When a C atom (bonded to 3 H and C; one of 5 alike) of intact adsorbed Ta(OEt)5 on α-cristobalite SiO₂(101) slab with single (Q3) silanols at a coverage of 4.9 nm⁻² (θ = 0.61 nm⁻²) is calculated with r2SCAN+rVV10, the C-H bond distance is 1.09 Å, the C–C bond length is 1.52 Å and the z coordinate relative to the highest non-hydrogen atom of the slab without adsorbate is 1.8 Å.

When a C atom (bonded to 2 H and 2 C) of intact adsorbed (2,4-dimethylpentadienyl)(ethylcyclopentadienyl)ruthenium on Ru(0001), with a quarter layer of O in hcp hollows (2×2) (coverage 0.99 per nm²) is calculated with r2SCAN+rVV10, the C-H bond distance is 1.10 Å, the lower end of the C–C bond-length range is 1.50 Å, the maximum C–C bond length is 1.52 Å and the z coordinate relative to the highest non-hydrogen atom of the slab without adsorbate is 2.8 Å.